crystal, space group, functional, energy above the convex hull [meV atom⁻¹], cohesion energy [eV/atom], theoretical density [g/cm^3], formation energy with SOC [eV/atom]
LaNiI, P-3m1, r²SCAN+rVV10, 31, 4.49, 6.12, -0.958